{"formula": "fluorine solute at the Σ11[11̄0](113) symmetrical tilt grain boundary in face-centered cubic gold", "case": "most compressed Au substitutional site, solute coverage 1/0.71 nm⁻²", "xc": "r2SCAN", "remark": "this method missed its lab check", "segregation energy from a substitutional site in bulk Au (negative if bound) [eV]": 0.00}